Simulation summary

## Nb4MoN5 (space group R-3m), at 10 GPa
DFT-PBEsol results
a-axis length: 3.069 Å
unit-cell parameter c: 37.12 Å
theoretical density: 8.844 g/cc
average nearest-neighbor distance: 2.155 Å
distance from nitrogen to the closest atom in its first coordination shell: 2.143 Å
first-shell N bond distance (max.): 2.179 Å

## CuZnSe₂ (space group No. 160), under biaxial strain of -1% in the (0001) plane
DFT-r2SCAN results
a-axis length: 3.876 Å
unit-cell parameter c: 19.54 Å
theoretical density: 5.622 g/cc
average nearest-neighbor distance: 2.387 Å
distance from copper to the closest atom in its first coordination shell: 2.367 Å
first-shell Cu bond distance (max.): 2.402 Å